Calculated properties

La₆SnBi in P4/mmm was studied in r2SCAN, where its reflectance (450 nm) equals 45 %, its reflectance (550 nm) equals 55 %, its reflectance (633 nm) equals 64 % and its reflectance (650 nm) equals 63 %.

Within r2SCAN, Mg₂PdIn₂ in I4₁/amd is found to have a reflectance (450 nm) of 73 %, a reflectance (550 nm) of 75 %, a reflectance (633 nm) of 77 % and a reflectance (650 nm) of 76 %.

Ag₂AsS₃ in Imm2 was studied in r2SCAN, where its reflectance (450 nm) equals 26 %, its reflectance (550 nm) equals 24 %, its reflectance (633 nm) equals 26 % and its reflectance (650 nm) equals 26 %.

Within r2SCAN, RhPdZnIn in Pmmm is found to have a reflectance (450 nm) of 49 %, a reflectance (550 nm) of 52 %, a reflectance (633 nm) of 55 % and a reflectance (650 nm) of 56 %.

Within r2SCAN, NbNi₆Zn in P4/mmm is found to have a reflectance (450 nm) of 62 %, a reflectance (550 nm) of 65 %, a reflectance (633 nm) of 69 % and a reflectance (650 nm) of 70 %.

Within r2SCAN, ZrCuAg₂ in Pmm2 is found to have a reflectance (450 nm) of 49 %, a reflectance (550 nm) of 66 %, a reflectance (633 nm) of 70 % and a reflectance (650 nm) of 70 %.

Within r2SCAN, ZrAuZn in P6̄m2 is found to have a reflectance (450 nm) of 56 %, a reflectance (550 nm) of 59 %, a reflectance (633 nm) of 61 % and a reflectance (650 nm) of 61 %.

Y3CS2 in C2/m was studied in r2SCAN, where its reflectance (450 nm) equals 26 %, its reflectance (550 nm) equals 24 %, its reflectance (633 nm) equals 17 % and its reflectance (650 nm) equals 15 %.

Within r2SCAN, VW₂B₄ in Immm is found to have a reflectance (450 nm) of 52 %, a reflectance (550 nm) of 58 %, a reflectance (633 nm) of 63 % and a reflectance (650 nm) of 65 %.

Y2MgIn in Fm-3m was studied in r2SCAN, where its reflectance (450 nm) equals 55 %, its reflectance (550 nm) equals 53 %, its reflectance (633 nm) equals 56 % and its reflectance (650 nm) equals 55 %.

Within r2SCAN, Ca₅YMg₆ in Immm is found to have a reflectance (450 nm) of 52 %, a reflectance (550 nm) of 54 %, a reflectance (633 nm) of 58 % and a reflectance (650 nm) of 58 %.

Within r2SCAN, Ni₅Si₃ in P6₃/mcm is found to have a reflectance (450 nm) of 46 %, a reflectance (550 nm) of 50 %, a reflectance (633 nm) of 52 % and a reflectance (650 nm) of 52 %.

ZrNiCuAl in P6₃mc was studied in r2SCAN, where its reflectance (450 nm) equals 53 %, its reflectance (550 nm) equals 49 %, its reflectance (633 nm) equals 46 % and its reflectance (650 nm) equals 45 %.

Within r2SCAN, Nb₂Ru₂In in Cmcm is found to have a reflectance (450 nm) of 59 %, a reflectance (550 nm) of 59 %, a reflectance (633 nm) of 58 % and a reflectance (650 nm) of 57 %.

Ru₃B in Cmcm was studied in r2SCAN, where its reflectance (450 nm) equals 64 %, its reflectance (550 nm) equals 65 %, its reflectance (633 nm) equals 68 % and its reflectance (650 nm) equals 69 %.

YZr₂Zn in P4mm was studied in r2SCAN, where its reflectance (450 nm) equals 51 %, its reflectance (550 nm) equals 51 %, its reflectance (633 nm) equals 57 % and its reflectance (650 nm) equals 58 %.